Calculated properties

NbN (space group P-6m2), C(i) diffusion, C on the N site with that N atom displaced, slowest direction, along [001] by r²SCAN + harmonic transition-state theory (remark: not checked against measurements; most of the impurity would be trapped at vacancies, so a measured diffusivity would be lower) -> log₁₀[D(100 °C)/(m² s⁻¹)] -45.3, log₁₀[D(400 °C)/(m² s⁻¹)] -28.3, log₁₀[D(800 °C)/(m² s⁻¹)] -20.3, activation energy for diffusion from the Arrhenius slope at 400 °C 2.84 eV, log₁₀ of the diffusivity prefactor in m²/s at 400 °C -7.0
Ti5Si3 (space group P63/mcm), B migration by the interstitial mechanism, in the fastest direction, along [001] by r²SCAN + harmonic transition-state theory (remark: not checked against measurements) -> log₁₀[D(100 °C)/(m² s⁻¹)] -44.0, log₁₀[D(400 °C)/(m² s⁻¹)] -26.9, log₁₀[D(800 °C)/(m² s⁻¹)] -18.9, activation energy for diffusion from the Arrhenius slope at 400 °C 2.85 eV, log₁₀ of the diffusivity prefactor in m²/s at 400 °C -5.5
Ti2N (space group P42/mnm), B(i) diffusion, in the (001) plane, where transport is slowest by r²SCAN + harmonic transition-state theory (remark: not checked against measurements; one saddle of the network is mostly a move of host atoms, with an assumed prefactor) -> log₁₀[D(100 °C)/(m² s⁻¹)] -43.6, log₁₀[D(400 °C)/(m² s⁻¹)] -27.5, log₁₀[D(800 °C)/(m² s⁻¹)] -20.1, activation energy for diffusion from the Arrhenius slope at 400 °C 2.67 eV, log₁₀ of the diffusivity prefactor in m²/s at 400 °C -7.5
TiAlN2 (space group I41/amd), S migration by the interstitial mechanism, at rest S takes a site of N and pushes that atom out, in the slowest direction, along [001] by RPBE + harmonic transition-state theory on rescaled r²SCAN geometries and vibrations (remark: not checked against measurements; the small cell strains the interstitial, raising its energy; the small cell strains the saddle, raising its energy; one saddle of the network is mostly a move of host atoms, with an assumed prefactor; a lower path may have been missed; most of the impurity would be trapped at vacancies, so a measured diffusivity would be lower) -> log₁₀[D(100 °C)/(m² s⁻¹)] -52.6, log₁₀[D(400 °C)/(m² s⁻¹)] -32.0, log₁₀[D(800 °C)/(m² s⁻¹)] -22.5, activation energy for diffusion from the Arrhenius slope at 400 °C 3.41 eV, log₁₀ of the diffusivity prefactor in m²/s at 400 °C -6.4
NiSi (space group Pnma), O(i) diffusion, along [010], the fastest diffusion direction by RPBE + harmonic transition-state theory on rescaled r²SCAN geometries and vibrations (remark: not checked against measurements) -> log₁₀[D(100 °C)/(m² s⁻¹)] -12.4, log₁₀[D(400 °C)/(m² s⁻¹)] -9.8, log₁₀[D(800 °C)/(m² s⁻¹)] -8.8, activation energy for diffusion from the Arrhenius slope at 400 °C 0.40 eV, log₁₀ of the diffusivity prefactor in m²/s at 400 °C -6.8